First-principles data

CNC(CH2)NC/Ni(111) / rev-vdW-DF2 / shortest bond from adsorbate C to surface Ni 1.86 Å / longest C-N bond length within the adsorbate 1.39 Å / C-C bond length within the adsorbate 1.36 Å / C-H bond length within the adsorbate 1.09 Å